Calculations on a Ga atom (bonded to 4 O at 1.84 to 1.88 Å) (the higher in coupling of 2 such) in amorphous indium-gallium oxide (1:2 In:Ga) (defect-free quenched configuration #8) with HSE06 on r²SCAN geometries (remark: such values missed their lab check; a learned potential made the glass) yield a ⁷¹Ga C_Q of 7.7 MHz.

Calculations on interstitial N in HfZrO4 [Pc] (net spin 0 μB at charge +3 and 1 μB at charge +2, in a metastable form at charge +2) with DD-r²SCAN (remark: one vibration describes it poorly; such values missed their lab check) yield an electron–phonon coupling strength (Huang–Rhys factor) in charge state +3, from the geometry of charge state +2 of 35, an effective phonon frequency ħΩ for charge state +3 in the +3/+2 configuration coordinate diagram of 54 meV, an electron–phonon coupling strength (Huang–Rhys factor) in charge state +2, from the geometry of charge state +3 of 100 and an effective phonon frequency ħΩ for charge state +2 in the +3/+2 configuration coordinate diagram of 39 meV.

With ωB97M-V//r²SCAN+rVV10, we obtain for the ligand transfer F* + Ga(NMe2)3 → NMe2* + GaF(NMe2)2, which hands NMe2 to a top Si atom (originally bonded to 3 O and 1 F) on alpha-cristobalite SiO2 (101) surface bearing 4.9 F per square nanometre (1.63 nm² surface cell) (remark: r2SCAN+rVV10 missed its lab check on barriers; a lower path may exist) an activation energy from the adsorbed state of 0.36 eV, a saddle-point energy relative to the separated reactants of -0.36 eV, a reverse activation energy from the adsorbed products of 0.45 eV and an effective barrier including desorption, defined as the largest rise from any state to a later state of 0.71 eV.

Calculations on a free-standing ZrO2 slab (parent phase: antipolar orthorhombic Pbca, orientation: (001), cation layers: 6) (indexed with a = 10.1 Å, b = 5.3 Å, c = 5.1 Å, clean slab biaxially strained by +3%) with r²SCAN+rVV10 (remark: not checked against measurements; it may have no barrier to the lower form; only metastable) yield a specific surface energy (mean of both faces, relative to the equally strained crystal) of 1.84 J/m2, an energy difference ΔE relative to the undeformed monoclinic (P21/c) bulk crystal of 644.7 meV per cation, a ΔE above the lowest-energy configuration found for the same film of 63 meV per cation and an abs. face-to-face vacuum-level offset of 0.01 eV.

Calculations on the chromium-gold pair (Cr_i–Au_Si) in Si (silicon) (spin magnetic moments of 3 and 4 μB in charge states 0 and -1, respectively) with DD-r²SCAN yield a configuration-coordinate difference ΔQ between the q = 0 and q = -1 equilibrium geometries of 1.75 amu^½ Å and a maximum displacement of any atom between the q = 0 and q = -1 geometries of 0.08 Å.

With DLPNO-CCSD(T)/CBS//B3LYP-D4 plus ωB97M-V/SMD solvation with no outer waters and a literature proton hydration energy, we obtain for the aqueous equilibrium [Hg(C3H4N2)(H2O)5]²⁺ ⇌ [Hg(C3H4N2)(OH)(H2O)]⁺ + 3 H2O + H⁺ (ligand, in any protonation state: pyrazole) (remark: the same calculation in ωB97M-V/SMD missed its lab check; the method's mean absolute error on like measurements is 4.4 log units) an acid dissociation constant (pKa) at 25 °C of -7.5.

With RPBE on r²SCAN geometries, we obtain for Ru in solid solution in TaN (tantalum nitride) [P-62m, No. 189] (chemical potentials bounded by the elemental phases or spontaneous vacancy formation, competing compounds not considered) (remark: not checked against measurements; may not be converged with the cell's size; this route is in doubt) an equilibrium E_a for interstitial diffusion from the ground-state site, Ta-rich of 6.64 eV and an equilibrium E_a for interstitial diffusion from the ground-state site, N-rich of 8.60 eV.

Calculations on gaseous TaO2(OH) (name: hydroxodioxotantalum) with binary-encounter-Bethe (BEB) theory on G0W0 levels//ωB97X-D3(BJ) (remark: not checked against measurements) yield a peak electron-impact total ionization cross section (TICS) of 10.2 Å² and an incident electron energy at maximum ionization cross section of 88 eV.

With DD-PBE0 on HSE06 geometries, we obtain for substitutional barium on the hafnium site (Ba_Hf) in monoclinic hafnium oxide [P21/c, No. 14] (charge -1, spin 1/2, about C1 symmetry, nucleus: Hf with 7 O at 2.00 to 2.75 Å, 2.75 Å from the atom with the most spin) (remark: this charge is never the stable one; the isotropic part lacks core polarization) an isotropic hyperfine coupling constant of ¹⁷⁷Hf of -14.8 MHz and a dipolar ¹⁷⁷Hf hyperfine coupling constant T (A∥ = a_iso + 2T) of 0.31 MHz.

Calculations on the reaction N-AlMeCl* + NH2 → N-AlMe(NH2)* + Cl (ligand's substitution by a radical; following N-H* + AlMe2Cl → N-AlMeCl* + CH4; the grafted Al is bonded to one N and one NH2 of the surface) on NH2/H-terminated AlN(10-10) (one NH2 per surface Al, one H per surface N) (0.93 nm² supercell) with r²SCAN+rVV10 yield a saddle-point distance R(Al···N) of the bond formed in the reaction of 1.96 Å and a TS bond length of the scissile Al-Cl bond of 2.94 Å.

With RPBE//rev-vdW-DF2, we obtain for the elementary step CCCC(CF)O* → CCCC(C)O* + F* on the Al/Cu-terminated θ-CuAl2(101) surface (remark: not checked against measurements; the surface itself rearranges) a Δ_rE for separately adsorbed species of -1.86 eV.

With LAK on r²SCAN geometries, we obtain for an O atom (bonded to 4 In; 3.22 Å from the defect) at an O vacancy (charge +2; the missing O was bonded to 4 In; nearest metals In at 2.5 Å, In at 2.5 Å, In at 2.5 Å, In at 2.7 Å and In at 3.5 Å) in amorphous In2O3 (remark: such values missed their lab check; a learned potential made the glass) a NQCC C_Q for ¹⁷O of 1.98 MHz.